Calculated properties

Crystal; Case; Functional; Onsite force constant Φii of the potassium atom along any direction [eV/Å²]
MgO (magnesium oxide); K atom occupying a Mg lattice site (KMg), in the q = -1 charge state; DFT (PBEsol); 14.4